Relaxed structures from a DFT study of Ta on Si's site at the Si core of the Frank partial of vacancy type in SiC (P63mc)

They can include metastable forms and reference structures, such as a clean host or a free molecule. Learned potentials proposed many of the starting structures, and made any amorphous part.

The defect in the perfect supercell (C384Si383Ta, charge +1), relaxed in r2SCAN:
768
Lattice="15.992 -20.1532 0 15.992 20.1532 0 0 0 12.3107" pbc="T T T"
C 17.769 -15.735 0
Si 15.991 -15.11 -0.001
C 10.662 -13.227 0
C 15.992 -13.225 0
C 21.323 -13.225 0
Si 14.215 -12.593 0
Si 19.546 -12.593 0
C 8.885 -10.702 0
C 14.215 -10.7 0
C 19.546 -10.7 0
Si 10.663 -10.078 0
Si 15.992 -10.076 0
Si 21.322 -10.077 0
C 10.663 -8.189 0
C 15.992 -8.188 0
C 21.322 -8.189 0
Si 7.113 -7.562 -0.001
Si 12.441 -7.558 0
Si 17.769 -7.557 0
Si 23.097 -7.559 0
C 7.114 -5.666 -0.001
C 12.441 -5.664 0
C 17.769 -5.663 0
C 23.098 -5.664 0.001
Si 10.666 -5.04 0
Si 15.993 -5.039 0
Si 21.32 -5.039 0
Si 26.646 -5.042 0
C 10.666 -3.151 0
C 15.993 -3.151 0
C 21.321 -3.151 0
C 26.647 -3.152 -0.001
Si 8.893 -2.52 -0.001
Si 14.217 -2.52 0
Si 19.544 -2.52 0
Si 24.868 -2.52 0
C 8.888 -0.625 0
C 14.216 -0.625 0
C 19.545 -0.625 0
C 24.874 -0.625 0
Si 10.666 -0.001 0
Si 15.993 -0.001 0
Si 21.32 -0.001 0
Si 26.647 0.001 -0.001
C 5.334 1.89 0
C 10.663 1.887 0
C 15.992 1.887 0
C 21.322 1.887 0
C 26.652 1.888 0
Si 7.114 2.522 -0.001
Si 12.44 2.518 0
Si 17.769 2.518 0
Si 23.098 2.519 0
Si 28.426 2.523 -0.001
C 7.109 4.415 0
C 12.438 4.413 0
C 17.769 4.413 0
C 23.1 4.413 0
C 28.43 4.415 0
Si 5.334 5.042 -0.001
Si 10.662 5.036 0
Si 15.992 5.035 0
Si 21.322 5.036 0
Si 26.652 5.039 0
C 10.661 6.925 0
C 15.992 6.924 0
C 21.323 6.925 0
Si 8.884 7.557 0
Si 14.215 7.553 0
Si 19.546 7.553 0
Si 24.877 7.556 0
C 14.214 9.449 0
C 19.547 9.449 0
C 8.883 9.451 0
Si 10.659 10.073 0
Si 15.991 10.067 0
Si 21.326 10.069 -0.001
C 10.659 11.963 0
Si 12.434 12.589 0
C 12.435 14.488 0
Si 15.098 -17.623 1.539
C 15.103 -15.735 1.539
Si 13.324 -15.111 1.539
Si 18.659 -15.11 1.539
C 13.326 -13.225 1.539
C 18.658 -13.225 1.539
Si 11.549 -12.595 1.539
Si 16.881 -12.593 1.539
C 11.55 -10.701 1.539
C 16.881 -10.7 1.539
C 22.21 -10.701 1.539
Si 7.998 -10.08 1.539
Si 13.327 -10.076 1.539
Si 18.657 -10.076 1.539
C 7.998 -8.191 1.539
C 13.328 -8.189 1.539
C 18.657 -8.188 1.539
C 23.987 -8.189 1.539
Si 9.777 -7.56 1.539
Si 15.105 -7.557 1.539
Si 20.433 -7.558 1.539
Si 25.762 -7.56 1.539
C 9.777 -5.664 1.539
C 15.105 -5.663 1.539
C 20.433 -5.663 1.539
C 25.763 -5.664 1.539
Si 8.004 -5.042 1.539
Si 13.329 -5.039 1.539
Si 18.657 -5.039 1.539
Si 23.984 -5.04 1.539
C 2.791 -3.194 1.539
C 8.004 -3.153 1.539
C 13.329 -3.151 1.539
C 18.657 -3.151 1.539
C 23.984 -3.151 1.539
C 29.312 -3.151 1.539
Si 6.236 -2.519 1.539
Si 11.554 -2.52 1.539
Si 16.881 -2.52 1.539
Si 22.207 -2.52 1.539
Si 27.526 -2.519 1.539
C 6.224 -0.625 1.539
C 11.552 -0.625 1.539
C 16.881 -0.625 1.539
C 22.209 -0.625 1.539
C 27.538 -0.625 1.539
C 0.889 -0.513 1.539
Si 2.707 0.034 1.539
Si 8.004 0.001 1.539
Si 13.329 -0.001 1.539
Si 18.657 -0.001 1.539
Si 23.984 -0.001 1.539
Si 29.308 0.005 1.539
C 2.675 1.906 1.539
C 7.998 1.888 1.539
C 13.328 1.887 1.539
C 18.657 1.887 1.539
C 23.987 1.888 1.539
C 29.317 1.889 1.539
Si 4.455 2.532 1.539
Si 9.777 2.519 1.539
Si 15.104 2.518 1.539
Si 20.433 2.518 1.539
Si 25.762 2.52 1.539
C 4.446 4.42 1.539
C 9.774 4.413 1.539
C 15.104 4.412 1.539
C 20.434 4.413 1.539
C 25.765 4.414 1.539
Si 7.998 5.039 1.539
Si 13.327 5.035 1.539
Si 18.657 5.035 1.539
Si 23.987 5.037 1.539
C 7.996 6.926 1.539
C 13.326 6.924 1.539
C 18.658 6.924 1.539
C 23.989 6.925 1.539
Si 6.22 7.559 1.539
Si 11.549 7.554 1.539
Si 16.881 7.552 1.539
Si 22.212 7.554 1.539
C 11.548 9.45 1.539
C 16.881 9.449 1.539
C 22.212 9.45 1.539
Si 7.995 10.075 1.539
Si 13.324 10.069 1.539
Si 18.659 10.067 1.539
C 13.324 11.961 1.539
C 18.66 11.961 1.539
Si 15.099 12.58 1.539
Si 20.445 12.578 1.539
C 15.1 14.483 1.539
C 20.452 14.472 1.539
Si 13.317 15.108 1.539
Si 18.681 15.064 1.539
Ta 16.881 17.632 1.539
Si 15.971 -20.119 3.112
C 15.987 -18.247 3.085
Si 17.772 -17.623 3.082
C 17.769 -15.735 3.078
Si 15.991 -15.11 3.079
C 10.662 -13.227 3.078
C 15.992 -13.225 3.078
C 21.323 -13.225 3.078
Si 14.215 -12.593 3.078
Si 19.546 -12.593 3.078
C 8.885 -10.702 3.078
C 14.215 -10.7 3.078
C 19.545 -10.7 3.078
Si 10.663 -10.078 3.078
Si 15.992 -10.076 3.078
Si 21.322 -10.077 3.078
C 10.663 -8.189 3.078
C 15.992 -8.188 3.078
C 21.322 -8.189 3.078
Si 7.113 -7.562 3.079
Si 12.44 -7.558 3.078
Si 17.769 -7.557 3.078
Si 23.097 -7.559 3.078
C 7.114 -5.666 3.079
C 12.441 -5.663 3.078
C 17.769 -5.663 3.078
C 23.098 -5.664 3.078
Si 5.343 -5.047 3.082
Si 10.666 -5.04 3.078
Si 15.993 -5.039 3.078
Si 21.32 -5.039 3.078
Si 26.646 -5.042 3.079
C 5.356 -3.155 3.087
C 10.666 -3.151 3.078
C 15.993 -3.151 3.078
C 21.321 -3.151 3.078
C 26.647 -3.152 3.079
Si 3.6 -2.516 3.106
Si 8.893 -2.52 3.079
Si 14.217 -2.52 3.078
Si 19.544 -2.52 3.078
Si 24.868 -2.52 3.078
C 3.561 -0.622 3.08
C 8.888 -0.625 3.078
C 14.216 -0.625 3.078
C 19.545 -0.625 3.078
C 24.874 -0.625 3.078
C 30.201 -0.622 3.082
Si 5.346 0.005 3.08
Si 10.666 -0.001 3.078
Si 15.993 -0.001 3.078
Si 21.32 -0.001 3.078
Si 26.647 0.001 3.079
C 5.334 1.89 3.078
C 10.663 1.887 3.078
C 15.992 1.887 3.078
C 21.322 1.887 3.078
C 26.652 1.888 3.078
Si 7.114 2.522 3.079
Si 12.44 2.518 3.078
Si 17.769 2.518 3.078
Si 23.098 2.519 3.078
Si 28.426 2.523 3.079
C 7.109 4.415 3.078
C 12.438 4.413 3.078
C 17.769 4.413 3.078
C 23.1 4.413 3.078
C 28.43 4.415 3.078
Si 5.334 5.042 3.079
Si 10.662 5.036 3.078
Si 15.992 5.035 3.078
Si 21.322 5.036 3.078
Si 26.652 5.039 3.078
C 10.661 6.925 3.078
C 15.992 6.924 3.078
C 21.323 6.925 3.078
Si 8.884 7.556 3.078
Si 14.215 7.553 3.078
Si 19.546 7.553 3.078
Si 24.877 7.556 3.078
C 14.214 9.449 3.078
C 19.547 9.449 3.078
C 8.883 9.451 3.078
Si 10.659 10.072 3.078
Si 15.991 10.067 3.079
Si 21.326 10.069 3.079
C 10.659 11.963 3.078
C 15.991 11.96 3.08
C 21.327 11.959 3.08
Si 12.434 12.589 3.079
Si 17.771 12.581 3.081
C 12.435 14.488 3.079
C 17.77 14.484 3.079
Si 15.979 15.063 3.096
Si 14.166 17.637 3.1
C 15.928 16.958 3.184
Si 15.097 -17.621 4.625
C 15.102 -15.733 4.619
Si 13.324 -15.111 4.618
Si 18.659 -15.111 4.618
C 13.326 -13.225 4.617
C 18.658 -13.225 4.617
Si 11.549 -12.594 4.617
Si 16.881 -12.593 4.617
C 11.55 -10.701 4.617
C 16.881 -10.7 4.617
C 22.21 -10.701 4.617
Si 7.998 -10.08 4.617
Si 13.327 -10.076 4.617
Si 18.657 -10.076 4.617
C 7.999 -8.191 4.617
C 13.328 -8.189 4.617
C 18.657 -8.188 4.617
C 23.986 -8.19 4.617
Si 9.777 -7.559 4.617
Si 15.105 -7.557 4.617
Si 20.433 -7.558 4.617
Si 25.761 -7.56 4.617
C 9.777 -5.664 4.617
C 15.105 -5.663 4.617
C 20.433 -5.663 4.617
C 25.762 -5.665 4.617
Si 8.003 -5.041 4.618
Si 13.329 -5.039 4.617
Si 18.657 -5.039 4.617
Si 23.983 -5.04 4.617
C 2.668 -3.15 4.619
C 8.007 -3.152 4.62
C 13.329 -3.151 4.617
C 18.657 -3.151 4.617
C 23.984 -3.151 4.617
C 29.296 -3.155 4.631
Si 6.238 -2.519 4.625
Si 11.555 -2.52 4.617
Si 16.881 -2.52 4.617
Si 22.206 -2.52 4.617
Si 27.522 -2.519 4.624
C 0.888 -0.622 4.621
C 6.225 -0.625 4.619
C 11.552 -0.625 4.617
C 16.881 -0.625 4.617
C 22.209 -0.625 4.617
C 27.536 -0.625 4.618
Si 2.671 0.006 4.622
Si 8.004 0.001 4.618
Si 13.329 -0.001 4.617
Si 18.657 -0.001 4.617
Si 23.984 -0.001 4.617
Si 29.307 0.005 4.625
C 2.666 1.889 4.617
C 7.998 1.888 4.617
C 13.328 1.887 4.617
C 18.657 1.887 4.617
C 23.987 1.888 4.617
C 29.316 1.891 4.618
Si 4.446 2.523 4.618
Si 9.776 2.519 4.617
Si 15.104 2.518 4.617
Si 20.433 2.518 4.617
Si 25.762 2.52 4.617
C 4.443 4.415 4.616
C 9.774 4.413 4.617
C 15.104 4.412 4.617
C 20.434 4.413 4.617
C 25.765 4.414 4.617
Si 7.998 5.038 4.617
Si 13.327 5.035 4.617
Si 18.657 5.035 4.617
Si 23.987 5.037 4.617
C 7.996 6.926 4.617
C 13.326 6.924 4.617
C 18.658 6.924 4.617
C 23.989 6.925 4.617
Si 6.22 7.558 4.617
Si 11.549 7.554 4.617
Si 16.881 7.552 4.617
Si 22.212 7.554 4.617
C 11.548 9.449 4.617
C 16.881 9.449 4.617
C 22.213 9.449 4.618
Si 7.995 10.075 4.617
Si 13.323 10.068 4.617
Si 18.659 10.069 4.618
C 13.322 11.958 4.618
C 18.659 11.961 4.618
Si 15.097 12.577 4.623
Si 20.438 12.589 4.617
C 15.093 14.471 4.63
C 20.436 14.488 4.617
Si 13.315 15.105 4.622
Si 18.662 15.108 4.621
Si 16.884 17.637 4.663
Si 15.987 -20.147 6.163
C 15.991 -18.262 6.157
Si 17.769 -17.629 6.157
C 17.769 -15.738 6.155
Si 15.992 -15.11 6.157
C 10.661 -13.227 6.156
C 15.992 -13.224 6.156
C 21.323 -13.227 6.155
Si 14.215 -12.593 6.156
Si 19.546 -12.594 6.156
C 8.886 -10.702 6.156
C 14.216 -10.7 6.155
C 19.545 -10.701 6.156
Si 10.663 -10.078 6.156
Si 15.992 -10.076 6.155
Si 21.322 -10.077 6.156
C 10.663 -8.189 6.156
C 15.992 -8.188 6.155
C 21.321 -8.189 6.156
Si 7.111 -7.56 6.156
Si 12.441 -7.558 6.156
Si 17.769 -7.557 6.155
Si 23.097 -7.559 6.156
C 7.11 -5.664 6.155
C 12.441 -5.663 6.156
C 17.769 -5.663 6.155
C 23.097 -5.664 6.155
Si 5.336 -5.042 6.157
Si 10.666 -5.04 6.156
Si 15.993 -5.039 6.155
Si 21.32 -5.039 6.155
Si 26.645 -5.042 6.157
C 5.336 -3.152 6.156
C 10.667 -3.151 6.156
C 15.993 -3.151 6.155
C 21.32 -3.151 6.155
C 26.643 -3.153 6.159
Si 3.564 -2.519 6.162
Si 8.894 -2.52 6.157
Si 14.218 -2.52 6.155
Si 19.543 -2.52 6.155
Si 24.866 -2.52 6.157
C 3.556 -0.625 6.156
C 8.888 -0.625 6.156
C 14.216 -0.625 6.155
C 19.545 -0.625 6.155
C 24.873 -0.625 6.156
C 30.205 -0.625 6.157
Si 5.337 0.002 6.157
Si 10.666 -0.001 6.156
Si 15.993 -0.001 6.155
Si 21.32 -0.001 6.155
Si 26.646 0.001 6.157
C 5.332 1.888 6.155
C 10.663 1.887 6.156
C 15.992 1.887 6.155
C 21.322 1.887 6.155
C 26.651 1.888 6.156
Si 7.111 2.52 6.156
Si 12.44 2.518 6.156
Si 17.769 2.517 6.156
Si 23.097 2.519 6.156
Si 28.425 2.523 6.157
C 7.108 4.414 6.155
C 12.438 4.413 6.156
C 17.769 4.412 6.156
C 23.099 4.413 6.155
C 28.429 4.415 6.156
Si 5.332 5.039 6.156
Si 10.662 5.036 6.156
Si 15.992 5.035 6.155
Si 21.322 5.036 6.156
Si 26.651 5.039 6.156
C 10.661 6.925 6.156
C 15.992 6.924 6.155
C 21.323 6.925 6.156
Si 8.884 7.556 6.156
Si 14.215 7.553 6.156
Si 19.546 7.553 6.156
Si 24.877 7.557 6.156
C 14.215 9.448 6.156
C 19.547 9.45 6.156
C 8.883 9.451 6.156
Si 10.659 10.072 6.156
Si 15.992 10.067 6.157
Si 21.325 10.072 6.156
C 10.658 11.962 6.156
C 15.992 11.957 6.158
C 21.324 11.963 6.156
Si 12.433 12.589 6.157
Si 17.769 12.588 6.157
C 12.432 14.486 6.158
C 17.768 14.488 6.156
Si 15.989 15.104 6.162
C 15.986 16.998 6.172
Si 14.206 17.634 6.162
Si 15.1 -17.628 7.694
C 15.103 -15.737 7.694
Si 13.325 -15.112 7.694
Si 18.659 -15.112 7.694
C 13.327 -13.226 7.694
C 18.657 -13.226 7.694
Si 11.55 -12.595 7.694
Si 16.881 -12.592 7.694
C 11.551 -10.701 7.694
C 16.881 -10.7 7.694
C 22.21 -10.702 7.694
Si 7.998 -10.079 7.694
Si 13.327 -10.076 7.694
Si 18.657 -10.076 7.694
C 7.998 -8.19 7.694
C 13.328 -8.189 7.694
C 18.657 -8.188 7.694
C 23.986 -8.19 7.695
Si 9.776 -7.559 7.694
Si 15.105 -7.557 7.694
Si 20.433 -7.558 7.695
Si 25.76 -7.561 7.695
C 9.775 -5.664 7.694
C 15.105 -5.663 7.694
C 20.433 -5.663 7.695
C 25.76 -5.666 7.695
Si 8.001 -5.041 7.694
Si 13.33 -5.039 7.694
Si 18.657 -5.039 7.694
Si 23.982 -5.041 7.695
C 2.666 -3.152 7.695
C 8.001 -3.151 7.694
C 13.33 -3.151 7.694
C 18.657 -3.151 7.694
C 23.981 -3.152 7.695
C 29.311 -3.154 7.695
Si 6.227 -2.519 7.694
Si 11.556 -2.52 7.694
Si 16.881 -2.52 7.694
Si 22.205 -2.52 7.695
Si 27.531 -2.52 7.695
C 0.889 -0.625 7.694
C 6.222 -0.625 7.694
C 11.552 -0.625 7.694
C 16.881 -0.625 7.694
C 22.208 -0.625 7.695
C 27.538 -0.625 7.695
Si 2.668 0.003 7.694
Si 8.001 0 7.694
Si 13.329 -0.001 7.694
Si 18.657 -0.001 7.694
Si 23.983 0 7.695
Si 29.311 0.002 7.695
C 2.666 1.889 7.694
C 7.997 1.887 7.694
C 13.328 1.887 7.694
C 18.657 1.887 7.694
C 23.986 1.888 7.695
C 29.317 1.889 7.694
Si 4.445 2.522 7.694
Si 9.776 2.519 7.694
Si 15.105 2.518 7.694
Si 20.433 2.518 7.694
Si 25.761 2.521 7.695
C 4.442 4.414 7.694
C 9.773 4.413 7.694
C 15.104 4.412 7.694
C 20.434 4.412 7.694
C 25.764 4.414 7.694
Si 7.997 5.038 7.694
Si 13.327 5.035 7.694
Si 18.657 5.035 7.694
Si 23.987 5.037 7.694
C 7.996 6.926 7.694
C 13.326 6.924 7.694
C 18.658 6.924 7.694
C 23.988 6.926 7.694
Si 6.219 7.558 7.694
Si 11.549 7.554 7.694
Si 16.881 7.552 7.694
Si 22.212 7.555 7.694
C 11.549 9.45 7.694
C 16.882 9.447 7.694
C 22.212 9.451 7.694
Si 7.994 10.074 7.694
Si 13.325 10.07 7.694
Si 18.658 10.07 7.694
C 13.324 11.96 7.695
C 18.658 11.962 7.694
Si 15.1 12.586 7.695
Si 20.436 12.591 7.694
C 15.099 14.484 7.695
C 20.435 14.489 7.694
Si 13.32 15.108 7.695
Si 18.66 15.11 7.694
Si 16.882 17.634 7.695
Si 15.987 -20.147 9.226
C 15.991 -18.262 9.232
Si 17.769 -17.629 9.232
C 17.769 -15.738 9.233
Si 15.992 -15.11 9.232
C 10.661 -13.227 9.233
C 15.992 -13.224 9.233
C 21.323 -13.227 9.233
Si 14.215 -12.593 9.233
Si 19.546 -12.594 9.233
C 8.886 -10.702 9.233
C 14.216 -10.7 9.233
C 19.545 -10.701 9.233
Si 10.663 -10.078 9.233
Si 15.992 -10.076 9.233
Si 21.322 -10.077 9.233
C 10.663 -8.189 9.233
C 15.992 -8.188 9.233
C 21.321 -8.189 9.233
Si 7.111 -7.56 9.233
Si 12.441 -7.558 9.233
Si 17.769 -7.557 9.233
Si 23.097 -7.559 9.233
C 7.11 -5.664 9.233
C 12.441 -5.663 9.233
C 17.769 -5.663 9.233
C 23.097 -5.664 9.234
Si 5.336 -5.042 9.232
Si 10.666 -5.04 9.232
Si 15.993 -5.039 9.233
Si 21.32 -5.039 9.233
Si 26.645 -5.042 9.232
C 5.336 -3.152 9.232
C 10.667 -3.151 9.232
C 15.993 -3.151 9.233
C 21.32 -3.151 9.234
C 26.643 -3.153 9.23
Si 3.564 -2.519 9.227
Si 8.894 -2.52 9.231
Si 14.218 -2.52 9.233
Si 19.543 -2.52 9.233
Si 24.866 -2.52 9.232
C 3.556 -0.625 9.232
C 8.888 -0.625 9.232
C 14.216 -0.625 9.233
C 19.545 -0.625 9.233
C 24.873 -0.625 9.233
C 30.205 -0.625 9.232
Si 5.337 0.002 9.232
Si 10.666 -0.001 9.233
Si 15.993 -0.001 9.233
Si 21.32 -0.001 9.233
Si 26.646 0.001 9.232
C 5.332 1.888 9.233
C 10.663 1.887 9.233
C 15.992 1.887 9.233
C 21.322 1.887 9.233
C 26.651 1.888 9.233
Si 7.111 2.52 9.233
Si 12.44 2.518 9.233
Si 17.769 2.517 9.233
Si 23.097 2.519 9.233
Si 28.425 2.523 9.232
C 7.108 4.414 9.233
C 12.438 4.413 9.233
C 17.769 4.412 9.233
C 23.099 4.413 9.233
C 28.429 4.415 9.233
Si 5.332 5.039 9.233
Si 10.662 5.036 9.233
Si 15.992 5.035 9.233
Si 21.322 5.036 9.233
Si 26.651 5.039 9.233
C 10.661 6.925 9.233
C 15.992 6.924 9.233
C 21.323 6.925 9.233
Si 8.884 7.556 9.233
Si 14.215 7.553 9.233
Si 19.547 7.553 9.233
Si 24.877 7.557 9.233
C 14.215 9.448 9.233
C 19.547 9.45 9.233
C 8.883 9.451 9.233
Si 10.659 10.072 9.233
Si 15.992 10.067 9.232
Si 21.325 10.072 9.233
C 10.658 11.962 9.233
C 15.992 11.957 9.231
C 21.324 11.963 9.233
Si 12.433 12.589 9.232
Si 17.769 12.588 9.232
C 12.432 14.486 9.231
C 17.768 14.488 9.233
Si 15.99 15.105 9.227
C 15.986 16.998 9.217
Si 14.206 17.634 9.227
Si 16.884 17.638 10.726
Si 15.097 -17.62 10.764
C 15.102 -15.733 10.77
Si 13.324 -15.111 10.771
Si 18.659 -15.111 10.771
C 13.326 -13.225 10.772
C 18.658 -13.225 10.772
Si 11.549 -12.594 10.772
Si 16.881 -12.593 10.772
C 11.55 -10.701 10.772
C 16.881 -10.7 10.772
C 22.21 -10.701 10.772
Si 7.998 -10.08 10.771
Si 13.327 -10.076 10.772
Si 18.657 -10.076 10.772
C 7.999 -8.191 10.771
C 13.328 -8.189 10.772
C 18.657 -8.188 10.772
C 23.986 -8.19 10.772
Si 9.777 -7.559 10.771
Si 15.105 -7.557 10.772
Si 20.433 -7.558 10.772
Si 25.761 -7.56 10.772
C 9.777 -5.664 10.771
C 15.105 -5.663 10.772
C 20.433 -5.663 10.772
C 25.762 -5.665 10.772
Si 8.003 -5.041 10.77
Si 13.329 -5.039 10.772
Si 18.657 -5.039 10.772
Si 23.983 -5.04 10.772
C 2.668 -3.15 10.77
C 8.007 -3.152 10.769
C 13.329 -3.151 10.772
C 18.657 -3.151 10.772
C 23.984 -3.151 10.772
C 29.296 -3.155 10.758
Si 6.238 -2.519 10.763
Si 11.555 -2.52 10.771
Si 16.881 -2.52 10.772
Si 22.206 -2.52 10.772
Si 27.522 -2.519 10.765
C 0.888 -0.622 10.767
C 6.225 -0.625 10.77
C 11.552 -0.625 10.772
C 16.881 -0.625 10.772
C 22.209 -0.625 10.772
C 27.536 -0.625 10.771
Si 2.671 0.006 10.767
Si 8.004 0.001 10.771
Si 13.329 -0.001 10.772
Si 18.657 -0.001 10.772
Si 23.984 -0.001 10.772
Si 29.307 0.005 10.764
C 2.666 1.889 10.772
C 7.999 1.888 10.771
C 13.328 1.887 10.772
C 18.657 1.887 10.772
C 23.987 1.888 10.772
C 29.316 1.891 10.77
Si 4.446 2.523 10.771
Si 9.777 2.519 10.771
Si 15.104 2.518 10.772
Si 20.433 2.518 10.772
Si 25.762 2.52 10.772
C 4.443 4.415 10.772
C 9.774 4.413 10.772
C 15.104 4.412 10.772
C 20.434 4.413 10.772
C 25.765 4.414 10.772
Si 7.998 5.038 10.771
Si 13.327 5.035 10.772
Si 18.657 5.035 10.772
Si 23.987 5.037 10.772
C 7.996 6.926 10.772
C 13.326 6.924 10.772
C 18.658 6.924 10.772
C 23.989 6.925 10.772
Si 6.22 7.558 10.771
Si 11.549 7.554 10.772
Si 16.881 7.552 10.772
Si 22.212 7.554 10.771
C 11.548 9.449 10.772
C 16.881 9.449 10.772
C 22.213 9.449 10.771
Si 7.995 10.075 10.772
Si 13.324 10.068 10.772
Si 18.659 10.069 10.771
C 13.322 11.958 10.771
C 18.659 11.961 10.771
Si 15.097 12.577 10.765
Si 20.438 12.589 10.771
C 15.093 14.471 10.759
C 20.436 14.488 10.772
Si 13.315 15.105 10.767
Si 18.662 15.107 10.767
C 15.928 16.958 12.205
Si 15.971 -20.119 12.277
C 15.987 -18.247 12.303
Si 17.772 -17.623 12.307
Si 5.343 -5.047 12.307
C 5.356 -3.155 12.302
Si 3.6 -2.516 12.283
C 3.561 -0.622 12.309
C 30.201 -0.622 12.307
Si 5.346 0.005 12.308
C 15.991 11.96 12.309
C 21.327 11.959 12.308
Si 17.771 12.58 12.308
C 17.77 14.484 12.309
Si 15.98 15.063 12.292
Si 14.166 17.637 12.289
